{"compound": "Al0.6875Ga0.3125N/AlN on Al0.75Ga0.25N(0001)", "method": "HSE06+SOC", "remark": "this method failed a lab check: barrier for holes", "valence band offset of Al0.6875Ga0.3125N with respect to AlN [eV]": 0.182}
{"compound": "Al0.3125Ga0.6875As0.1875Sb0.8125/MgSTe (Te fraction 0.5625) grown on GaSb(110)", "method": "HSE06+SOC", "valence band offset of Al0.3125Ga0.6875As0.1875Sb0.8125 with respect to MgS0.4375Te0.5625 [eV]": 1.622, "calculated band gap of Al0.3125Ga0.6875As0.1875Sb0.8125 [eV]": 0.749, "calculated band gap of MgS0.4375Te0.5625 [eV]": 2.817}